Compound & System & Functional & Remark & Result \\
\hline
bond cleavage in adsorbed SiCl2CH3 yielding SiClCH3* + Cl* on the Mo/Si termination of tetragonal MoSi2(110) & - & rev-vdW-DF2 & not checked against measurements & reaction energy (each species adsorbed separately) -0.19 eV \\
reaction Co(cyclo[CCHCHCHCH])* → Co* + cyclo[CCHCHCHCH]* on Co/Si-terminated CoSi2(110) & - & RPBE//rev-vdW-DF2 & this method puts whole depositions too far uphill & reaction energy (each species adsorbed separately) -0.26 eV \\
reaction SiCl* → Cl* + Si* on Si-terminated tetragonal WSi2(112) precovered with 12.1 O per nm² & in-plane cell area 1.24 nm² & r2SCAN+rVV10//rev-vdW-DF2 & not checked against measurements; the surface itself rearranges; the layer rearranges into a higher form than its reference, and a lower one may exist; an adsorbed state may be short-lived; may include a further rebuilding of the surface; the products may have a lower form, or attract & reaction energy (each species adsorbed separately) -0.47 eV \\
β-Si3N4(0001) with respective NH2 and NH surface densities of 6.0 and 6.0 nm⁻² & reaction N-SiH(NMe2)2* + N → N-SiH(NMe2)(NMeCH2)* + NH (hydrogen abstraction by a radical; following N-H* + SiH(NMe2)3 → N-SiH(NMe2)2* + HNMe2; the grafted Si is bonded to one NH of the surface), in-plane supercell area of 1.50 nm² & rev-vdW-DF2//r2SCAN+rVV10 & not checked against measurements & reaction energy (from the separated reactants to the separated products) 0.33 eV; reaction energy (from the separated reactants to the adsorbed products, before desorption) -0.05 eV; desorption energy of the gaseous product 0.38 eV \\
elementary step Al(C2H5)3* + RuCl2(CO)3* → Al(C2H5)3Cl* + RuCl(CO)3* on Al/Ru-terminated RuAl(110) & - & rev-vdW-DF2 & this method puts whole depositions too far uphill; a bond is so stretched that an adsorbate may be little more than its pieces & reaction energy (each species adsorbed separately) 0.10 eV \\
amorphous TeO2 & reaction Te-O + HF → Te-F + H-O of one molecule with one Te-O bond, at one 1.91 Å bond picked as typical, with the attacked Te bonded to 3 O, and the leaving O to 2 Te at an angle of 131° to the bond & PBE0-D3(BJ) on r2SCAN+rVV10 geometries & the same calculation in r2SCAN+rVV10 missed its lab check on reaction energies; a learned potential made the glass; the molecule splits at another bond first; the attacked bond doesn't fully break & reaction energy (from the free gas and the empty glass, negative if favourable) -0.22 eV \\
amorphous SiO2 with 4.1 OH/nm² & reaction O-H* + O-Ni(acac)* → (O)2Ni* + Hacac (later ligand exchange; following O-H* + Ni(acac)2 → O-Ni(acac)* + Hacac; the grafted Ni is bonded to one O, one OH and one Si of the surface), A = 1.45 nm² per surface cell & r2SCAN+rVV10 & not checked against measurements; a structure isn't fully relaxed; one patch of a glass that a learned potential made & reaction energy (to the separated products, at the best site found) 2.28 eV \\
dissociation of adsorbed CH3CH into adsorbed CH3 and CH on the Al-terminated NiAl(100) surface & - & rev-vdW-DF2 & not checked against measurements & reaction energy (each species adsorbed separately) -0.40 eV \\
amorphous-phase Nb2O5 & reaction Nb-O + H2 → Nb-H + H-O of one molecule with one Nb-O bond, attack at the Nb of one NbO7 unit, 1.89 Å bond taken as typical, leaving O shared by 2 Nb with a bridging angle of 139° & r2SCAN+rVV10 & this method missed its lab check on reaction energies; a learned potential made the glass; other bonds change too; the search is unsure in glasses with a metal; reducing the cations instead may be far more favourable; the attacked bond doesn't fully break & reaction energy (from the free gas and the empty glass, negative if favourable) 1.22 eV \\
amorphous SiOCN with 11% H (modelled as Si40O40N18C10H14) & reaction Si-O + HCl → Si-Cl + H-O of one molecule with one Si-O bond, at one 1.63 Å bond picked for a low transition state and for a low product, with the attacked Si bonded to 4 O, and the leaving O to 2 Si at an angle of 144° to the bond & rev-vdW-DF2 on r2SCAN+rVV10 geometries & the same calculation in r2SCAN+rVV10 missed its lab check on reaction energies; the glass is a bond-switching model & reaction energy (from the free gas and the empty glass, negative if favourable) -0.31 eV \\
HCOOH* → CHOH* + O* on acac-precovered Ru(0001) (2.5 acac/nm²) & 1.59 nm² cell, acac: acetylacetonate & optB88-vdW//rev-vdW-DF2 & not checked against measurements & reaction energy (each species adsorbed separately) -0.77 eV \\
decomposition step of surface-bound cyclic CCHCHCHCH to cyclic CCCHCHCH plus adsorbed H on Rh(100) & - & rev-vdW-DF2 & not checked against measurements & reaction energy (each species adsorbed separately) 0.10 eV \\